We ran B3LYP-D4/C-PCM on the transition state in the aqueous oxidation of the Si-H bond of Si(SiH3)3-H (a cluster model of silicon) by H2O2 with HF (3 further explicit waters, etchant at 1 mol/L, its parts already together, one-step oxidation; at this point: Si-O forms, H-O forms, Si-H breaks, O-O breaks and 4 H transfers) and found that its Si–H distance to the leaving group is 1.602 Å, its imaginary frequency magnitude is 928 cm-1, its forming Si–O bond distance is 2.898 Å and its angle between the forming bond and the leaving-group bond is 10 degrees.
When gaseous SiH(NHtBu)⁺ (doublet, cation of: (tert-butylamido)hydridosilicon) is calculated with ωB97X-D3(BJ), the centre-to-ligand Si–H distance is 1.496 Å, the Si-N internuclear distance is 1.638 Å and the H–Si–N angle is 116 degrees.
We ran B3LYP-D4/C-PCM on the first transition state in the aqueous cleavage of the Si-H bond of Si(OSiH3)(SiH3)(OH)-H (a cluster model of silicon with oxygen) by water (3 further explicit waters, in pure water, associative path; at this point: Si-O forms and 2 H transfers) and found that its Si–H distance to the leaving group is 1.487 Å, its imaginary frequency magnitude is 476 cm-1, its forming Si–O bond distance is 1.838 Å and its angle between the forming bond and the leaving-group bond is 85 degrees.
When the first transition state in the aqueous cleavage of the Si-H bond of SiH2(SiH3)-H (a cluster model of silicon) by F⁻ (3 further explicit waters, etchant at 1 mol/L, associative path; at this point: Si-F forms) is calculated with B3LYP-D4/C-PCM, the Si–H distance to the leaving group is 1.486 Å, the imaginary frequency magnitude is 86 cm-1, the forming Si–F bond distance is 2.128 Å and the angle between the forming bond and the leaving-group bond is 82 degrees.
When the first transition state in the aqueous cleavage of the Si-H bond of SiH-H on an edge of a ten-atom cage cut from silicon and capped with H, as on a (100) face (a cluster model of silicon) by OH⁻ (3 further explicit waters, etchant at 1 mol/L, associative path; at this point: Si-O forms) is calculated with B3LYP-D4/C-PCM, the Si–H distance to the leaving group is 1.532 Å, the imaginary frequency magnitude is 121 cm-1, the forming Si–O bond distance is 2.359 Å and the angle between the forming bond and the leaving-group bond is 172 degrees.
We ran B3LYP-D4/C-PCM on the first transition state in the aqueous oxidation of the Si-H bond of Si(OH)-H on an edge of a ten-atom cage cut from silicon and capped with H, as on a (100) face (a cluster model of silicon) by H2O2 (3 further explicit waters, etchant at 1 mol/L, multistep oxidation; at this point: Si-O forms and H transfer) and found that its Si–H distance to the leaving group is 1.536 Å, its imaginary frequency magnitude is 350 cm-1, its forming Si–O bond distance is 2.007 Å and its angle between the forming bond and the leaving-group bond is 173 degrees.
We ran ωB97X-D3(BJ) on the reactant complex of the gas-phase oxidative addition Ir(acac)(CO) + SiH2Cl2 → IrH(SiHCl2)(acac)(CO) (singlet; acac: acetylacetonate) and found that its interatomic distance R(Si-H) for the bond cleaved during the reaction is 1.46 Å, its MBO(Si–H) for the bond broken during the reaction is 0.95, its Ir–Si separation for the bond created by the reaction is 3.49 Å, its Ir-Si MBO (bond formed on reaction) is 0.02, its Ir–H separation for the bond created by the reaction is 3.34 Å and its Ir-H MBO (bond formed on reaction) is 0.00.
We ran B3LYP-D4/C-PCM on the first transition state in the aqueous cleavage of the Si-H bond of Si(GeH3)F2-H (a cluster model of SiGe) by HF2⁻ (3 further explicit waters, etchant at 1 mol/L, associative path; at this point: Si-F forms) and found that its Si–H distance to the leaving group is 1.468 Å, its imaginary frequency magnitude is 84 cm-1, its forming Si–F bond distance is 2.358 Å and its angle between the forming bond and the leaving-group bond is 77 degrees.
We ran B3LYP-D4/C-PCM on the first intermediate in the aqueous cleavage of the Si-H bond of Si(SiH3)(OH)2-H (a cluster model of silicon) by F⁻ (3 further explicit waters, etchant at 1 mol/L, associative path; at this point: adduct) and found that its Si–H distance to the leaving group is 1.491 Å, its Si-F bond length (entering group) is 1.793 Å and its angle between the newly formed bond and the leaving-group bond is 88 degrees.
We ran ωB97X-D3(BJ) on the reaction of SiHCl3 with SiH4 to form SiH3SiCl3 and H2 in the gas phase and found that its length of the first reactant's silicon–hydrogen bond undergoing reaction is 1.47 Å, its MBO(Si–H) for the reacting bond in the first reactant is 0.94, its Hirshfeld atomic charge on silicon in reactant 1 is 0.35 e, its separation between the H and Si atoms of the second reactant's reacting bond is 1.48 Å and its Mayer bond order of the second reactant's reacting hydrogen–silicon bond is 0.96.
We ran B3LYP-D4/C-PCM on the second transition state in the aqueous cleavage of the Si-H bond of SiH(GeH3)F-H (a cluster model of SiGe) by HF (3 further explicit waters, etchant at 1 mol/L, associative path; at this point: Si-H breaks and H transfer) and found that its Si–H distance to the leaving group is 1.756 Å and its imaginary frequency magnitude is 956 cm-1.
When gaseous SiHFI2 (name: fluorodiiodosilane) is calculated with ωB97X-D3(BJ), the Si-H internuclear distance is 1.469 Å, the Si-F internuclear distance is 1.592 Å, the centre-to-ligand Si–I distance is 2.395 Å, the F–Si–H angle is 108 degrees, the F–Si–I angle is 108 degrees and the H–Si–I angle is 110 degrees.